| Compound | Space group | System | Functional | Result | experimental value |
|---|---|---|---|---|---|
| Mg<sub>2</sub>CdZn<sub>3</sub>S<sub>6</sub> | Cm, no. 8 | neutral missing S atom (next to 4 Zn), pure-element reservoirs, 24-atom supercell | AM05 | defect formation energy 4.5 eV | - |
| Ba2SrFeSn2O9 | P3m1 | - | r2SCAN | ρ 6.688 g/cm³; mean NN distance 2.156 Å; lattice parameter a 5.717 Å; lattice parameter c 7.013 Å; mean separation ⟨d⟩ between strontium and its 12 closest neighbors 2.839 Å; mean separation ⟨d⟩ between barium and its 12 closest neighbors 2.872 Å | - |
| L12 Fe<sub>3</sub>Pt | - | Ru-for-Pt substitution, on 1 of 8 sublattice sites | PBEsol+DMFT | long-time d-shell moment in the paramagnet (maximum over sites) 2.260 μB; largest instantaneous d-shell moment m<sub>inst</sub> 2.633 μB | - |
| Rb<sub>2</sub>FeI<sub>4</sub> | P2<sub>1</sub>, no. 4 | Cl-for-I substitution (site 1 of 4), on 1 of 16 sublattice sites | r2SCAN+rVV10 | total spin moment per cell 16 μB; maximum local spin moment 3.512 μB | - |
| CaRuO3 | R-3c | (11-20) surface, 11.0 Å film | PBEsol | net spin moment 0.1 μB/atom | - |
| lead(II) oxide (PbO) | P2<sub>1</sub>2<sub>1</sub>2<sub>1</sub>, no. 19 | (100)-oriented surface, film thickness 7.9 Å | GAM | electron affinity 2.7 eV | - |
| Ba3Cu2Si4 | C2/m | - | PBEsol | bulk modulus 57 GPa | - |
| sodium copper trifluoride (NaCuF<sub>3</sub>) | Pnma, no. 62 | (001)-oriented surface, film thickness 10.7 Å | r2SCAN+D4 | maximum local spin moment 0.783 μB | - |
| ordered SrPb<sub>2</sub>O<sub>2</sub>Br<sub>0.5</sub>Cl<sub>1.5</sub> | P1, no. 1 | - | r2SCAN+rVV10 | theoretical E<sub>gap</sub> 2.7 eV | - |
| AuCu3-type UIr<sub>3</sub>(111) | - | film thickness 11.6 Å | HSE06 | theoretical E<sub>gap</sub> 0.0 eV | bulk UIr3 (AuCu3 type, Pm-3m): band gap = 0 eV (a metal, no gap) |
| CaTlTeI | R3m, no. 160 | - | LDA | E<sub>form</sub> -1.2 eV per atom | - |
| YPtSn | P31m, no. 157 | Ta-for-Y substitution, on 1 of 9 sublattice sites | r2SCAN+SOC | density of states within about 0.4 eV of the Fermi energy 0.305 states/eV per atom | - |
| Ti2VMoC4 | R3m | - | rev-vdW-DF2 | density of states within about 0.4 eV of the Fermi energy 0.435 states/eV per atom | - |
| La<sub>2</sub>HfO<sub>5</sub> | Cmcm, no. 63 | neutral missing Hf atom, pure-element reservoirs, 48-atom supercell | PBEsol | defect formation energy 17.1 eV | - |
| Fe<sub>6</sub>Co<sub>5</sub>NiPt<sub>2</sub> | Amm2, no. 38 | - | PBEsol | E<sub>form</sub> 0.0 eV per atom | - |
| BiInS<sub>3</sub> | Pnma, no. 62 | Cd-for-Bi substitution, on 1 of 8 sublattice sites | r2SCAN | ΔE<sub>sub</sub> 1.1 eV | - |